DFT results

crystal; case; method; remark; result
Zn2SiO4 (amorphous); reaction Si-O + CH3OH → Si-OCH3 + H-O of one molecule with one Si-O bond, at one 1.66 Å bond picked for a low transition state and for a low product, with the attacked Si bonded to 4 O, and the leaving O to 1 Si and 2 Zn at angles of 125° and 130° to the bond, with the molecule beside it, before it reacts; r2SCAN+rVV10; "a learned potential made the glass; other bonds change too"; "Si–O distance (attacked atom to leaving atom) 1.65 angstrom; distance between the attacked Si and the O of the molecule 3.02 angstrom; d(O_molecule–H_transferred) 1.03 angstrom; distance between the leaving O and the transferred H 2.79 angstrom"
organosilicate glass (SiCOH) with CH3/Si = 1/3 (Si30C10O55H30 model); reaction Si-O + CH3OH → Si-OCH3 + H-O of one molecule with one Si-O bond, at one 1.63 Å bond picked for a low product, with the attacked Si bonded to 3 O and 1 C, and the leaving O to 2 Si at an angle of 151° to the bond, with the molecule beside it, before it reacts; r2SCAN+rVV10; the glass is a bond-switching model; "Si–O distance (attacked atom to leaving atom) 1.65 angstrom; distance between the attacked Si and the O of the molecule 3.48 angstrom; d(O_molecule–H_transferred) 0.97 angstrom; distance between the leaving O and the transferred H 1.93 angstrom"
a-SiO2 (1 OH per 6 Si, Si36O75H6 supercell); reaction Si-O + HBr → Si-Br + H-O of one molecule with one Si-O bond, in the pre-reactive complex for attack at Si in 4-fold O coordination, at a typical 1.61 Å bond to a leaving O that links 2 Si at an angle of 170°; r2SCAN+rVV10; the glass is a bond-switching model; "Si–O distance (attacked atom to leaving atom) 1.62 angstrom; distance between the attacked Si and the Br of the molecule 4.03 angstrom; d(Br_molecule–H_transferred) 1.42 angstrom; distance between the leaving O and the transferred H 2.35 angstrom"
hydrogen-free a-SiOC containing 9 at.% carbon (Si42C10O64 cell); reaction Si-O + H2S → Si-SH + H-O of one molecule with one Si-O bond, post-reaction configuration for one bond chosen for a low-lying saddle point, originally 1.68 Å long, with target Si attached to 3 O and 1 C and departing O to 2 Si at 125° relative to the bond; r2SCAN+rVV10; the glass is a bond-switching model; "Si–O distance (attacked atom to leaving atom) 3.58 angstrom; distance between the attacked Si and the S of the molecule 2.16 angstrom; d(S_molecule–H_transferred) 2.08 angstrom; distance between the leaving O and the transferred H 0.98 angstrom"
porous organosilicate glass (SiCOH) with two methyl groups to three Si (modelled as Si27C18O45H54); reaction Si-O + H2S → Si-SH + H-O of one molecule with one Si-O bond, at one 1.61 Å bond picked for a low transition state, with the attacked Si bonded to 4 O, and the leaving O to 2 Si at an angle of 146° to the bond, in the product; r2SCAN+rVV10; the glass is a bond-switching model; "Si–O distance (attacked atom to leaving atom) 3.40 angstrom; distance between the attacked Si and the S of the molecule 2.13 angstrom; d(S_molecule–H_transferred) 3.25 angstrom; distance between the leaving O and the transferred H 0.97 angstrom"
amorphous SiO2 of ordinary density, built by bond switching; reaction Si-O + HBr → Si-Br + H-O of one molecule with one Si-O bond, at one 1.64 Å bond picked for a low transition state, with the attacked Si bonded to 4 O, and the leaving O to 2 Si at an angle of 113° to the bond, with the molecule beside it, before it reacts; r2SCAN+rVV10; the glass is a bond-switching model; "Si–O distance (attacked atom to leaving atom) 1.65 angstrom; distance between the attacked Si and the Br of the molecule 3.57 angstrom; d(Br_molecule–H_transferred) 1.43 angstrom; distance between the leaving O and the transferred H 2.67 angstrom"
B- and P-doped silica glass with B:P:Si = 3:2:14 (simulated as Si28B6P4O75); reaction Si-O + CH3OH → Si-OCH3 + H-O of one molecule with one Si-O bond, at one 1.63 Å bond picked for a low transition state, with the attacked Si bonded to 4 O, and the leaving O to 1 P and 1 Si at an angle of 151° to the bond, at the transition state; r2SCAN+rVV10; the glass is a bond-switching model; "Si–O distance (attacked atom to leaving atom) 2.17 angstrom; distance between the attacked Si and the O of the molecule 1.75 angstrom; d(O_molecule–H_transferred) 1.02 angstrom; distance between the leaving O and the transferred H 1.50 angstrom"
SiOₓ glass (x = 1.75, simulated as Si40O70); reaction Si-O + H2 → Si-H + H-O of one molecule with one Si-O bond, at one 1.63 Å bond picked as typical, with the attacked Si bonded to 3 O and 1 Si, and the leaving O to 2 Si at an angle of 144° to the bond, in the product; r2SCAN+rVV10; the glass is a bond-switching model; "Si–O distance (attacked atom to leaving atom) 3.05 angstrom; separation between the Si under attack and the incoming molecule's attacking H 1.47 angstrom; distance d(H–H) between the molecule's attacking atom and the atom being transferred 2.31 angstrom; distance between the leaving O and the transferred H 0.97 angstrom"
TiSi2O6 (amorphous); reaction Si-O + NH3 → Si-NH2 + H-O of one molecule with one Si-O bond, in the pre-reactive complex for attack at Si in 4-fold O coordination, at a typical 1.61 Å bond to a leaving O that links 2 Si at an angle of 134°; r2SCAN+rVV10; "a learned potential made the glass; other bonds change too"; "Si–O distance (attacked atom to leaving atom) 1.62 angstrom; distance between the attacked Si and the N of the molecule 3.34 angstrom; d(N_molecule–H_transferred) 1.03 angstrom; distance between the leaving O and the transferred H 3.97 angstrom"
CaMgSi2O6 (amorphous); reaction Si-O + NH3 → Si-NH2 + H-O of one molecule with one Si-O bond, at one 1.6 Å bond picked as typical, with the attacked Si bonded to 4 O, and the leaving O to 1 Si, 1 Mg and 1 Ca at angles of 118° and 144° to the bond, in the product; r2SCAN+rVV10; "a learned potential made the glass; other bonds change too"; "Si–O distance (attacked atom to leaving atom) 3.18 angstrom; distance between the attacked Si and the N of the molecule 1.74 angstrom; d(N_molecule–H_transferred) 2.51 angstrom; distance between the leaving O and the transferred H 0.97 angstrom"
ZrSiO4 (amorphous); reaction Si-O + NH3 → Si-NH2 + H-O of one molecule with one Si-O bond, initial state, molecule next to a typical 1.64 Å bond, attacked Si [4 O], leaving O [1 Si, 2 Zr, 113° and 132° to the bond]; r2SCAN+rVV10; "a learned potential made the glass; other bonds change too"; "Si–O distance (attacked atom to leaving atom) 1.64 angstrom; distance between the attacked Si and the N of the molecule 5.58 angstrom; d(N_molecule–H_transferred) 1.02 angstrom; distance between the leaving O and the transferred H 6.29 angstrom"